First-principles data

A surface Al atom (bonded to 6 Ni and 3 Al, and to F of the adsorbate; 0.1 Å above the adsorbate-free surface's top heavy atom) beside reacted CF2 (split into CF (on Al and Ni) and F (on Al)) on clean NiAl(110) slab (surface coverage 1.08 nm⁻²) was studied in r²SCAN ΔSCF on r²SCAN+rVV10 geometries (remark: its lab check passed, but had no case like this; other products may be lower), where its XPS chemical shift of Al 2p3/2 from the substrate component equals 0.48 eV, its initial-state contribution to the Al 2p3/2 core-level shift relative to the substrate peak equals 0.62 eV and its final-state contribution to the Al 2p3/2 core-level shift relative to the substrate peak equals -0.14 eV.

A surface Al atom (bonded to 6 Ru and 3 Al, and to C and Ru of the adsorbate; level with the adsorbate-free surface's top heavy atom) beside intact adsorbed tricarbonyl(2,3-dimethylbutadiene)ruthenium on clean RuAl(110) slab (surface coverage 1.00 nm⁻²) was studied in PBEsol ΔSCF on r²SCAN+rVV10 geometries (remark: its lab check passed, but had no case like this; at best metastable, as a reacted form is lower), where its XPS chemical shift of Al 2p3/2 from the substrate component equals 0.45 eV.

A surface Al atom (bonded to 6 O; 0.7 Å below the adsorbate-free surface's top heavy atom) beside reacted HCOOH (split into CHO2 (on Al) and H (on O)) on clean α-Al2O3(0001) (surface coverage 0.73 nm⁻²) was studied in HSE06 ΔSCF on r²SCAN+rVV10 geometries (remark: other products may be lower), where its XPS chemical shift of Al 2p3/2 from the substrate component equals 0.09 eV.

Within HSE06 ΔSCF on r²SCAN+rVV10 geometries, an Al atom (bonded to 3 C, and to O of the surface) of intact adsorbed AlEt3 on amorphous InGaZnO4 surface at a coverage of 6.9 OH per nm² (surface coverage 0.86 nm⁻²) (remark: not checked against measurements; one small patch, and a learned potential made the glass; the surface is metastable, as it has a lower form; at best metastable, as a reacted form is lower) is found to have a XPS chemical shift of Al 2p3/2 relative to aluminum bonded to 3 C in gaseous triethylaluminum (TEA) of -2.15 eV.

Within r²SCAN ΔSCF on r²SCAN+rVV10 geometries, an Al atom (in AlCl2; bonded to 2 Cl, and to 2 N and Al of the surface) of reacted AlCl3 (split into AlCl2 (on Al and N) and Cl (on Al)) on clean AlN(10-10) slab (surface coverage 1.08 nm⁻²) (remark: not checked against measurements; other products may be lower) is found to have an aluminum 2p3/2 core-electron binding energy shift (ΔCEBE) from Al bonded to 3 Cl in gaseous AlCl3 of -2.75 eV, an initial-state contribution to the aluminum 2p3/2 chemical shift from aluminum with 3 bonded chlorine neighbours in AlCl3 vapour of -1.15 eV and a final-state effect on the Al 2p3/2 core-electron binding energy shift from Al bonded to 3 Cl in gaseous AlCl3 of -1.60 eV.

Within r²SCAN ΔSCF on r²SCAN+rVV10 geometries, an Al atom (in CH3Al; bonded to C, and to 2 O of the surface) of the adsorbed product of the step O-AlMe2* + H → O-AlMe* + CH4 (earlier: AlMe3 monomer binds at O-H and loses Me as CH4) on α-cristobalite SiO2(101) surface with 4.9 single silanol groups per nm² (surface coverage 0.61 nm⁻²) (remark: not checked against measurements; the product may have lower forms) is found to have a binding-energy shift ΔE_B of the Al 2p3/2 level relative to Al with 3 C neighbors in gaseous Me3Al of 0.14 eV, an initial-state part of the Al 2p3/2 shift (relative to Al bonded to 3 C in gaseous AlMe3) of 1.02 eV and a final-state (screening) part of the Al 2p3/2 shift (relative to Al bonded to 3 C in gaseous AlMe3) of -0.88 eV.

Within PBEsol ΔSCF on r²SCAN+rVV10 geometries, an Al atom (in C2H6Al; bonded to 2 C, and to Cl of the surface) of reacted AlMe3 (split into C2H6AlCl (with Cl from the slab, with no bond to the surface) and CH3 (on Si)) on Cl-capped Si(111) with Cl bonded 1:1 to the top-layer Si atoms (surface coverage 0.87 nm⁻²) (remark: not checked against measurements; other products may be lower) is found to have a binding-energy shift ΔE_B of the Al 2p3/2 level relative to Al with 3 C neighbors in gaseous Me3Al of -0.19 eV.